## Sc2Cu5Ga3 [Cmc21]
linear response in r²SCAN results
λe-ph: 0.32

## Er2NiS [R-3m, rhombohedral], spin-orbit: if heavy
r2SCAN results
electron-phonon-coupling-weighted log-average phonon energy: 5.52 meV
clean-limit London penetration depth (r2SCAN, with any spin-orbit correction): 80 nm
r2SCAN superconducting coherence length in the clean limit, including any spin-orbit correction: 111 nm
r2SCAN pairing gap variation over the Fermi surface, with spin-orbit correction if any: 52 %
λep⟨(ħω)²⟩ in r²SCAN, including any correction for spin–orbit coupling: 79 meV²

## LiBa2AlGe2 [Ibam, orthorhombic]
Boltzmann equation in r²SCAN+rVV10 results
remark: without scattering by electrons; metallic, and in good metals electrons carry most of the heat; the lattice part leaves out scattering by electrons, so may be too high
lattice thermal conductivity anisotropy ratio κ_max/κ_min at 300 K (BTE, r2SCAN): 1.85
κ_lat along the lowest-conductivity axis (T = 300 K, BTE, r²SCAN): 1.68 W m⁻¹ K⁻¹
average κ_lat (r2SCAN+vdW, 300 K): 2.54 W m⁻¹ K⁻¹

## Ta2V2C3 [C2/m, monoclinic]
r2SCAN results
ρ(300 K) for 8 nm × 8 nm wire from r2SCAN: 36.4 micro-ohm cm